DFT results

| Compound | Case | Functional | Remark | Result |
|---|---|---|---|---|
| bare (0001)-oriented Ru | band of the Ru-F stretch of F bonded to Ru and W (2 modes per cell) at the reacting site after the step WF4* → WF3* + F* (earlier: WF6 dissociates at its bond to F, then the fragment gives F to the face), supercell cross-section 1.0 nm² | PBEsol | the product may have lower forms | mean length of the stretching bonds 2.202 Å |
| amorphous 1:1:2 indium-gallium-zinc oxide | O atom (neighbours Ga at 1.87 Å (which has 4 O), Zn at 2.00 Å (4 O), In at 2.04 Å (4 O); 2.48 Å from the defect) at an O vacancy (charge +2; the missing O was bonded to 1 In, 1 Ga and 1 Zn; nearest metals In at 2.2 Å, Ga at 2.3 Å, Zn at 2.4 Å, Zn at 3.2 Å and Zn at 3.3 Å) | r2SCAN | such values missed their lab check; a learned potential made the glass | quadrupole coupling C_Q of ¹⁷O 5.85 MHz; field-gradient asymmetry η 0.71 |
| Pca2_1 Hf$_{0.5}$Zr$_{0.5}$O$_2$ (111) slab in vacuum (10 cation layers) | [001] polar axis, Hf and Zr on alternating atomic planes, coverage per 45 Å² of 1 OH⁻ (positive face) and 1 H⁺ (negative face) | r2SCAN+rVV10 | not checked against measurements | polar displacement in the film's middle as a share of the bulk's (along the bulk's direction) 104 %; polar displacement of the cations relative to the anions in the film's middle (in-plane magnitude) 0.242 Å; polar displacement of the cations relative to the anions in the film's middle (toward the positive face) 0.177 Å |
| gas-phase ion-pair formation e⁻ + CrO2(NEtMe)2 → CrO2(NEtMe)⁻ + NEtMe⁺ (rearranged) + e⁻ | - | B2GP-PLYP-D3(BJ)//ωB97X-D3(BJ) | not checked against measurements; the double hybrid and the other functionals disagree | thermochemical threshold energy at 0 K 7.35 eV |